Computed values

According to DFT-r2SCAN, CoCuSb in P4/nmm has a mean imaginary dielectric constant ε₂ due to interband transitions at wavelengths of 800 to 2500 nm of 25.

At the DFT-r2SCAN level, MgZr3O in Cmcm, No. 63 shows a number of electrons in occupied 4d states per Zr atom of 3.1, an occupied Zr 4d band center relative to the Fermi level of -1.54 eV, a number of electrons in occupied 2p states per O atom of 4.8 and an occupied O 2p band center relative to the Fermi level of -7.16 eV.

At the r2SCAN+U level, Sr3CrTa2O9 in P-3m1, No. 164 shows a size of the spin moment per chromium atom with spin-orbit interaction included of 2.22 μB and a net spin moment μ_S from a spin-orbit calculation of 2.04 μB per formula unit.

At the DFT-HSE06 level, Cs2TaI2Cl4 in I4/mmm shows a magnitude of the largest Ta magnetic moment within atomic spheres of 0.55 μB.

At the DFT-r2SCAN level, NbPd12Al3 in P4/mmm, No. 123 shows a Nb 4d PDOS at E_F (states/eV/Nb atom) of 0.39, a Pd 4d PDOS at E_F (states/eV/Pd atom) of 0.45 and an Al 3p PDOS at E_F (states/eV/Al atom) of 0.14.

According to r2SCAN+rVV10 shifted to the HSE06 gap, Cs2RbEuCl6 in R-3m, No. 166 has a calculated absorption threshold measured from the band-gap energy of 0.07 eV, a lowest photon energy with direct absorption coefficient α_dir ≥ 10 μm⁻¹ of 4.47 eV, an optical absorption coefficient for vertical transitions at a wavelength of 589 nm of 0.00 per μm and an ideal solar cell efficiency for a 0.5 μm thick absorber with direct absorption only of 5.5 %.

At the DFT-r2SCAN level, Sc4ZrIn3 in I4/mmm, No. 139 shows a modulus of elasticity in shear of 34.5 GPa, a tensile modulus of 89.7 GPa, a Poisson's ratio of 0.30, a crystal density of 5.67 g/cm^3, a bulk modulus of elasticity of 74.6 GPa and a universal elastic anisotropy index of 2.9.

At the r2SCAN+U level, MnS3O9 in Cc, No. 9 shows a formation energy relative to the convex hull of 35 meV atom⁻¹ and a crystal density of 2.57 g/cm^3.

According to r2SCAN+rVV10, C10H5IO3 in P-1, No. 2 has a formation energy relative to the convex hull of 308 meV atom⁻¹, a cohesive energy of 5.37 eV atom⁻¹, a crystal density of 2.33 g/cm^3 and a ΔH_f (incl. SOC) of -0.167 eV atom⁻¹.

According to DFT-r2SCAN, HfTiPd in I4mm, No. 107 has a N(E_F) including spin-orbit coupling of 0.59 per eV per atom.

According to r2SCAN+rVV10, AgGe2TeSe2 in Cmc2_1, No. 36 has an E_f of -0.07 eV atom⁻¹.

At the DFT-r2SCAN level, FeZn2 in Cmcm, No. 63 shows an ε_2 at 0.5 eV excluding the intraband (Drude) term of 43, an ε_2 at 0.75 eV excluding the intraband (Drude) term of 42, an ε_2 at 1 eV excluding the intraband (Drude) term of 32, an ε_2 at 1.25 eV excluding the intraband (Drude) term of 23, an ε_2 at 1.5 eV excluding the intraband (Drude) term of 19 and an ε_2 at 2 eV excluding the intraband (Drude) term of 19.